vacancy-compensated Sc-doped HfO2 (monoclinic, P21/c) with 12.5% Sc on cation sites and 3.12% vacancies on O sites, 0% biaxial strain relative to the polar phase's (001) plane, lowest-energy orientation for this phase, one Hf28Sc4O62 SQS cell
functional: HSE06 on r2SCAN+rVV10 geometries
remark: not checked against measurements
ΔE vs. polar Pca21 film: -53.9 meV per formula unit

antipolar orthorhombic (Pbca) ZrO2 with uncompensated vacancies on 3.12% of the O sites, clamped to the polar phase's (111) plane at +2% biaxial strain, in its own lowest orientation, Zr32O62 cell
functional: r²SCAN
remark: not checked against measurements
ΔE vs. polar Pca21 film: 1.0 meV per formula unit

vacancy-compensated Gd-doped ZrO2 (monoclinic, P21/c) with 12.5% Gd on cation sites and 3.12% vacancies on O sites, 0% biaxial strain relative to the polar phase's (001) plane, lowest-energy orientation for this phase, one Zr28Gd4O62 SQS cell
functional: HSE06 on r2SCAN+rVV10 geometries
remark: not checked against measurements; a more distorted form of the stress-free polar phase is lower
ΔE vs. polar Pca21 film: -39.5 meV per formula unit

(La, Nb) co-doped monoclinic HfO2 (P21/c) with 6.25% La and 6.25% Nb on the cation sites, -2% biaxial strain relative to the polar phase's (001) plane, lowest-energy orientation for this phase, one Hf28La2Nb2O64 SQS cell
functional: r2SCAN+rVV10
remark: not checked against measurements
ΔE vs. polar Pca21 film: -12.6 meV per formula unit